Computed values

Within HISS, HfTiV₂Se₂Te₆ (P1, no. 1) is found to have a calculated band gap of 0.00 eV. Within HSE12s+SOC, Lu₂ZnGe₂ (Immm, no. 71) (at the lattice parameters of Lu₂ZnSi₂) is found to have a density of electronic states g(E) within roughly 0.2 eV on either side of the Fermi level of 0.484 states/eV per atom. CuInCr₄Se₈ (F4̄3m, no. 216) (parallel spins) was studied in r²SCAN, where its volume equals 21.5 Å³ per atom. Ni₅AgIn₉ (P31m, no. 157) was studied in GGA-PBEsol (remark: without LO-TO splitting), where its maximum zone-center phonon frequency (no LO-TO splitting) equals 230 cm^-1. Within optPBE-vdW, Pt₇NiGe₄ (C2/m, no. 12) (at the lattice parameters of Co₇NiGe₄) is found to have a density of electronic states g(E) within roughly 0.4 eV on either side of the Fermi level of 0.432 states/eV per atom. WMoAs₂Br₂ (P3m1, no. 156) (-2% equibiaxial strain in (0001)) was studied in DSH, where its calculated E_g (direct) equals 1.407 eV. Within r²SCAN, TiWPtSi3 (Amm2) is found to have a calculated band gap of 0.00 eV. Within HSE, Hf5C4P (Immm) is found to have a calculated band gap of 0.00 eV.